Calculated properties

PET-MAD, by classical dynamics at 300 K gives Hf24In7Ga8B24 (space group P321) (temperature: 1000) a linear thermal expansion at 300 K in dynamics under a universal potential of 9.8 10⁻⁶/K.

r²SCAN predicts that monoclinic Ga2S3(201) surface has a surface energy of 0.4 J/m2.

G₀W₀@r2SCAN (with r2SCAN's spin-orbit coupling added) gives GaAl3Te6 (space group P1) a calculated least direct gap by G0W0 with spin-orbit coupling of 2.04 eV and a calculated excess of the least direct gap over the band gap by G0W0 with spin-orbit coupling of 0.18 eV.

HSE06 gives BaCaAgIO6 (space group Pc) a calculated band gap of 2.7 eV.

r²SCAN predicts that ZrVGe (space group I4/mmm) has a shear modulus of 85 GPa and a Young's modulus of 210 GPa.

r2SCAN+rVV10 gives the (10-1) surface of Mg2InGaI6 (space group P21/m) a surface energy of 0.2 J/m2.

r2SCAN+rVV10 gives ordered InAs0.25P0.75(230) surface (space group Pmn21) a surface energy of 0.7 J/m2.

r2SCAN+rVV10 gives BaLa16As15 (space group Fm-3m) (no spin) a formation energy of -1.4 eV/atom.

r²SCAN gives BaMgO2 (space group P3121) a density of 4.74 g/cm³, an energy above competing phases of 55 meV/atom and a cohesive energy of 5.17 eV/atom.

HSE06 predicts that Cu2Ti2O5 (space group P-1) has a calculated least direct gap of 2.99 eV.

r²SCAN predicts that In2Ge2S5(010) surface (space group Pna21) has a surface energy of 0.3 J/m2.

r2SCAN+rVV10 predicts that Sn5O8 (space group P21/c) has a formation energy of -1.8 eV/atom.

r2SCAN+rVV10 predicts that SrY2ThTe6 (space group C2/m) has a bulk modulus of 27 GPa.

r²SCAN gives LiBaCuS2(013) surface (space group Fddd) an ionization potential of 3.6 eV.

r²SCAN gives the (211) surface of chalcopyrite ZnGeP2 (space group I-42d) a surface energy of 1.0 J/m2.

r²SCAN gives GdAl(121) surface (space group Pbcm) a surface energy of 1.2 J/m2.